Computed values

## C12H10Cl2N2Zn (space group P-1)
r2SCAN+rVV10 results
dNN(H–C): 1.08 Å
dNN(N–C): 1.29 Å
dNN(N–Zn): 2.04 Å
dNN(Zn–Cl): 2.19 Å